| crystal | space group | case | theory | remark | result |
|---|---|---|---|---|---|
| orthorhombic SrFeRhAs₂ (strontium iron rhodium arsenide) | F222 | F222 site ordering | vdW-DF-cx | doubtful: it includes the strain energy of another functional's geometry | energy relative to the ordered I4̄m2 structure -28.61 meV/atom |
| monoclinic C₁₀H₁₂N₂ | Cc | 0.5 GPa | r2SCAN+D3(BJ) | - | lowest zone-center optical phonon frequency (negative if imaginary) 41.68 cm⁻¹ |
| LaLuAl2O6 | P4/mmm | - | DFT-r2SCAN | - | calculated band-gap energy 3.78 eV |
| monoclinic SnReS₄ (tin rhenium sulfide) | P2/m | constrained to the SnReSe₄ lattice | r2SCAN+rVV10 | - | density of states within about 0.2 eV of the Fermi energy 0.368 states/eV per atom; spin polarisation near the Fermi level 31.32 %; largest local magnetic moment (spin contribution) 2.233 μ_B |